First-principles data

* hexagonal Hf3Ti2Os3 (P63/mcm, #193): r2SCAN volume per atom 17 Å3/atom
* monoclinic BaCoF5 (P21, #4): r2SCAN volume per atom 13 Å3/atom
* orthorhombic NiI2 (Pnnm, #58): r2SCAN+rVV10 volume per atom 28 Å3/atom
* tetragonal Rb2NiF5 (P4/mmm, #123): HSE06 volume per atom 19 Å3/atom